Computed values

We ran r²SCAN on HSE06 geometries on carbon substituting for oxygen adjacent to barium substituting for hafnium (C_O–Ba_Hf) in monoclinic hafnia (P21/c) (charge +1, spin 1/2, on the O site with 3 Hf at a mean 2.08 Å, about C1 symmetry, nucleus: O with 1 C at 1.42 Å and 3 Hf at 2.21 to 2.35 Å, 1.42 Å from the atom with the most spin) (remark: this charge is never the stable one; in a test radical the isotropic part was over 25% off the all-electron value) and found that its ¹⁷O isotropic hyperfine coupling constant is -23.0 MHz and its anisotropic ¹⁷O hyperfine coupling constant b (A∥ = a + 2b) is -13.6 MHz.